First-principles data

Formula & Symmetry & System & Method & Remark & Result \\
\hline
BiFeLa₃ & R3m, rhombohedral & -2% biaxial strain parallel to (0001) & r²SCAN & without LO-TO splitting & maximum zone-center phonon frequency (no LO-TO splitting) 141 cm^-1 \\
NiLi & R-3m, rhombohedral & using the MgNi cell parameters & MS0 & - & magnetic moment 0.34 μ_B/atom \\
Al₃Co₂Rh & P4/mmm, tetragonal & - & r²SCAN & - & volume per atom 12.0 Å³ per atom \\
InAu₂BaS₄ & I222, orthorhombic & - & PBEsol & - & Debye temperature derived from elastic moduli 162.7 K \\
MnCaSi₂O₆ & R-3, rhombohedral & uniaxial [11-20] strain of -3% & r2SCAN+rVV10 & - & calculated band gap 1.51 eV \\
NS₂O & P-1, triclinic & - & PBEsol & - & calculated min. direct gap 2.318 eV \\
PtRu₇ & Fmm2, orthorhombic & - & r²SCAN & - & electrical resistivity at 300 K 11.8 μΩ-cm \\
Bi₂Se₅ & Fdd2, orthorhombic & - & r²SCAN & doubtful & mean electronic dielectric constant ε_∞ 8.757; orientationally averaged refractive index in the long-wavelength limit 2.959 \\